r²SCAN gives a (10-11)-oriented alpha-Dy surface (terminated by Dy over Dy) a Dy surface-atom displacement along the outward normal, referenced to the slab center of -0.11 Å.
r²SCAN gives a (24-1)-oriented monoclinic NaYO2 surface [#15] (terminated by NaYO2 over NaYO2) a Na surface-atom displacement along the outward normal, referenced to the slab center of 0.09 Å and an Y surface-atom displacement along the outward normal, referenced to the slab center of -0.08 Å.
r²SCAN predicts that a (010)-oriented monoclinic UO2(IO3)2 surface [#14] (terminated by O over I) has an O surface-atom displacement along the outward normal, referenced to the slab center of 0.08 Å.
r2SCAN+rVV10 gives a (100)-oriented monoclinic KOH·4H2O surface [#14] (terminated by H over OH2) a H surface-atom displacement along the outward normal, referenced to the slab center of 0.24 Å.
r²SCAN predicts that a (010)-oriented orthorhombic Y2IrPtIn4 surface [#38] (terminated by Y2IrPtIn4 over Y2IrPtIn4) has an Y surface-atom displacement along the outward normal, referenced to the slab center of -0.20 Å, an In surface-atom displacement along the outward normal, referenced to the slab center of 0.14 Å, an Ir surface-atom displacement along the outward normal, referenced to the slab center of -0.16 Å and a Pt surface-atom displacement along the outward normal, referenced to the slab center of -0.10 Å.
r²SCAN gives a (101)-oriented monoclinic Na6(PO4)2·H2O surface [#15] (terminated by NaO over Na) a Na surface-atom displacement along the outward normal, referenced to the slab center of -0.04 Å and an O surface-atom displacement along the outward normal, referenced to the slab center of 0.10 Å.
r²SCAN gives a (20-1)-oriented monoclinic Cu2ZrTe2S surface [#12] (terminated by TeS over Zr) a S surface-atom displacement along the outward normal, referenced to the slab center of -0.07 Å and a Te surface-atom displacement along the outward normal, referenced to the slab center of 0.05 Å.
r²SCAN predicts that the (100) surface of CsUVO6 [P21/c] (ending in Cs over O) has a Cs surface-atom displacement along the outward normal, referenced to the slab center of -0.37 Å.
r2SCAN+rVV10 gives a (110)-oriented tetragonal CuN3 surface [#141] (terminated by N over CuN) a N surface-atom displacement along the outward normal, referenced to the slab center of -0.04 Å.
r²SCAN gives a (10-12)-oriented trigonal CaZrRuO6 surface [#163] (terminated by O over O and O) an O surface-atom displacement along the outward normal, referenced to the slab center of -0.23 Å.
r2SCAN+rVV10 predicts that a (0001)-oriented trigonal Sn3Te2Se surface [#164] (terminated by a half layer of Sn over Te, Sn and Se) has a Sn surface-atom displacement along the outward normal, referenced to the slab center of -0.32 Å.
r²SCAN predicts that a (10-1)-oriented monoclinic TeOF2 surface [#4] (terminated by F over F, 2 Te and O) has a F surface-atom displacement along the outward normal, referenced to the slab center of 0.10 Å.
r²SCAN gives the (100) surface of ZrCo4Zn [F-43m] (ending in half a plane of Zn over 2 Co) a Zn surface-atom displacement along the outward normal, referenced to the slab center of -0.27 Å.
r2SCAN+rVV10 gives the (011) surface of ScPS4 [P-1] (ending in S over S and Sc) a S surface-atom displacement along the outward normal, referenced to the slab center of -0.58 Å.
r²SCAN predicts that the (001) surface of Ni7PdSi8 [P-1] (ending in Ni3PdSi4 over Ni4Si4) has a Ni surface-atom displacement along the outward normal, referenced to the slab center of -0.25 Å and a Pd surface-atom displacement along the outward normal, referenced to the slab center of 0.02 Å.
r²SCAN predicts that a (21-30)-oriented hexagonal AgAlO2 surface [#194] (terminated by AgO2 over 2 Al) has an Ag surface-atom displacement along the outward normal, referenced to the slab center of 0.10 Å and an O surface-atom displacement along the outward normal, referenced to the slab center of -0.01 Å.
r²SCAN predicts that a (110)-oriented orthorhombic Lu2Ni3B6 surface [#65] (terminated by 2 B over Lu) has a B surface-atom displacement along the outward normal, referenced to the slab center of -0.12 Å.
r²SCAN predicts that a (0001)-oriented NiAs-type CoSe surface [#194] (terminated by a half layer of Se over Co) has a Se surface-atom displacement along the outward normal, referenced to the slab center of 0.00 Å.
r2SCAN+rVV10 predicts that the (100) surface of TlCuSe [P4/nmm] (ending in half a plane of TlCuSe over TlCuSe) has a Cu surface-atom displacement along the outward normal, referenced to the slab center of -0.72 Å, a Se surface-atom displacement along the outward normal, referenced to the slab center of 0.05 Å and a Tl surface-atom displacement along the outward normal, referenced to the slab center of 0.49 Å.
r²SCAN gives a (010)-oriented triclinic MgS2O7 surface [#2] (terminated by a half layer of Mg over O) a Mg surface-atom displacement along the outward normal, referenced to the slab center of -1.91 Å.
r²SCAN predicts that a (101)-oriented orthorhombic AgNb3O8 surface [#72] (terminated by a half layer of O over 2 O) has an O surface-atom displacement along the outward normal, referenced to the slab center of -0.06 Å.
r²SCAN gives a (102)-oriented tetragonal AgCu2SbS4 surface [#121] (terminated by AgCu2SbS4 over AgCu2SbS4) an Ag surface-atom displacement along the outward normal, referenced to the slab center of -0.47 Å and a Sb surface-atom displacement along the outward normal, referenced to the slab center of 0.20 Å.
r2SCAN+rVV10 predicts that a (010)-oriented orthorhombic Ba2BiAlS5 surface [#62] (terminated by Ba over S) has a Ba surface-atom displacement along the outward normal, referenced to the slab center of -0.36 Å.
r²SCAN predicts that the (010) surface of HfZr3N [Pmn21] (ending in HfZr over 2 Zr) has a Hf surface-atom displacement along the outward normal, referenced to the slab center of -0.09 Å and a Zr surface-atom displacement along the outward normal, referenced to the slab center of -0.06 Å.